As2PtSi3 in P1, triclinic, substitutional S impurity at the As site, site 1a at 0.94 0.56 0.59; HSE06 (remark: further charges may be stable); (1+/0) level relative to the valence band maximum 0.76 eV; (1+/0) level's depth below the conduction band minimum 0.00 eV
GeO6Se2 in P2_1/c, monoclinic, interstitial O; r²SCAN with HSE06 band edges (remark: further charges may be stable); (1+/0) level relative to the valence band maximum 0.46 eV; (1+/0) level's depth below the conduction band minimum 5.37 eV; (0/2-) level relative to the valence band maximum 3.86 eV; (0/2-) level's depth below the conduction band minimum 1.97 eV
Sr6SeS5 in C2/m, F on Se's site; r²SCAN+rVV10 with HSE06 band edges; (1+/0) level relative to the valence band maximum 3.21 eV; (1+/0) level's depth below the conduction band minimum 0.14 eV
silver ditungstate in P-1, triclinic, missing Ag atom, site 2i at 0.22 0.83 0.54; r²SCAN with HSE06 band edges (remark: further charges may be stable); (0/1-) level relative to the valence band maximum 0.55 eV; (0/1-) level's depth below the conduction band minimum 2.31 eV
zinc-blende cadmium selenide in F-43m, cubic, substitutional Y impurity at the Cd site; HSE06; (1+/0) level relative to the valence band maximum 1.51 eV; (1+/0) level's depth below the conduction band minimum 0.01 eV
InAlTe3 in Cc, Al vacancy; r²SCAN+rVV10 with HSE06 band edges; (2-/3-) level relative to the valence band maximum 1.31 eV; (2-/3-) level's depth below the conduction band minimum 0.29 eV
monoclinic hafnium oxide in P2_1/c, monoclinic, S-N pair (S_O–N_i); r2SCAN (remark: S_O–N_i(+6) may not be converged; S_O–N_i(+5) can rearrange into a lower defect; S_O–N_i(+5) may not be converged; S_O–N_i can rearrange into a lower defect; a level of S_O–N_i may be missing); (6+/5+) level relative to the valence band maximum 0.03 eV
Ba2Si5N8 in Pmn21, interstitial N; r²SCAN with HSE06 band edges; (1+/0) level relative to the valence band maximum 1.03 eV; (1+/0) level's depth below the conduction band minimum 3.10 eV; (0/1-) level relative to the valence band maximum 2.17 eV; (0/1-) level's depth below the conduction band minimum 1.95 eV; (1-/3-) level relative to the valence band maximum 3.42 eV; (1-/3-) level's depth below the conduction band minimum 0.70 eV